Calculated properties

compound  case  method  remark  result
otherwise unpassivated Al0.25Ga0.75N(10-10) surface  reaction CH3* + H* → CH4(g) (recombinative desorption) at two bonded surface atoms (Ga-CH3 and N-H), surface cell area 1.29 nm²  RPBE//r²SCAN+rVV10  r2SCAN+rVV10 missed its lab check on barriers; one random arrangement of the alloy  activation energy 2.37 eV; reverse barrier from the adsorbed products 1.12 eV
clean W(110) surface  reaction Mo(NtBu)2(NMe2)2 → Mo(NtBu)2(NMe2)* + NMe2* (Mo(NtBu)2(NMe2)2 = bis(tert-butylimido)bis(dimethylamido)molybdenum) at a full inhibitor layer of butylphosphonic acid (bound by BuPO3H2 → PC4H10O3* + ½ H2; 5.4 per nm²), in-plane cell area 1.48 nm², pressure of the gas 10 Pa  transition-state theory on r²SCAN+rVV10  not checked against measurements; a surface atom is drawn up, over an unknown barrier; from a constrained structure, not a true saddle; its electronic state is in doubt; the final products' energy is unknown; with estimated vibrations  lg(r_net / s⁻¹) per site, competing pathways excluded, T = 150 °C -135.2; lg(r_net / s⁻¹) per site, competing pathways excluded, T = 250 °C -110.6; lg(r_net / s⁻¹) per site, competing pathways excluded, T = 350 °C -93.9
La-substituted polar orthorhombic Hf0.5Zr0.5O2 with La on 6.25% of cation sites and 1.56% of the O sites vacant to compensate it  (111) film, +1% biaxial strain, one Hf15Zr15La2O63 SQS  r2SCAN meta-GGA  not checked against measurements  a-axis lattice constant 5.318 Å; b-axis lattice parameter 5.101 Å; unit-cell parameter c 5.142 Å
Si substituting for Mo at the metastable form of the coincidence interface of tetragonal MoSi2(110) with O-terminated α-quartz SiO2(0001)  Mo-site antisite 0.5 Å from the interface, one per 1.59 nm², 9:7 cell match, 19° rotation, SiO2 strain 4.4% and 4%  r2SCAN meta-GGA  not checked against measurements; an idealized interface, with no sites tried inside the SiO2; the partner has distorted; the clean interface may be only metastable; the host has moments that may be an artifact  energy of the segregated solute minus that of the solute on a substitutional site in bulk MoSi2 -6.10 eV
gaseous SiBr3N(CH3)2  10 Pa in N2 carrier gas at 100 Pa  unimolecular rate theory on ωB97M(2)//PBE0-D3(BJ)  the same calculation in ωB97M-V missed its lab check on main-group rates  log10 of the upper-bound overall first-order rate of one-step unimolecular decomposition in s⁻¹ at 100 °C -31.1; log10 of the upper-bound overall first-order rate of one-step unimolecular decomposition in s⁻¹ at 200 °C -21.2; log10 of the upper-bound overall first-order rate of one-step unimolecular decomposition in s⁻¹ at 300 °C -14.2; log10 of the upper-bound overall first-order rate of one-step unimolecular decomposition in s⁻¹ at 400 °C -9.2; temperature at which the maximum estimate of the total one-step unimolecular dissociation rate reaches 0.01 s⁻¹ 625 °C
the reaction Ni(acac)2* → Ni(acac)* + acac* on Al/Ni-terminated NiAl(110)  acac: acetylacetonate  r²SCAN+rVV10//rev-vdW-DF2  the same calculation in rev-vdW-DF2 missed its lab check; no saddle was found on the path  proposed-path barrier height above the adsorbed initial state 0.33 eV; apparent barrier along the proposed path, referenced to the gas-phase reactant -2.02 eV
gas-phase dissociative ionization e⁻ + Sc(SiMe3)Cl2 → Sc(SiMe3)Cl⁺ (rearranged) + Cl + 2 e⁻  -  PBE0-D3(BJ)//ωB97X-D3(BJ)  not checked against measurements  0 K thermochemical limit for the reaction 11.01 eV
rhombohedral-stacked MoSe2 bilayer in the AbA BcB configuration  out-of-plane pressure of 8 GPa, stacking labeled bottom to top, anions in uppercase  r²SCAN+rVV10  not checked against measurements  distance from the top atomic plane of the lower layer to the bottom atomic plane of the upper layer 2.710 Å; electrostatic potential difference (vacuum above minus vacuum below) -124.5 mV; in-plane rigid-layer mode frequency 32.4 1/cm; layer-breathing mode (LBM) frequency for rigid layers 57.9 1/cm; EVB(K) − E_(VB−1)(K) 144 meV; mean on-site electrostatic potential of the top layer with respect to that of the bottom layer -118.8 mV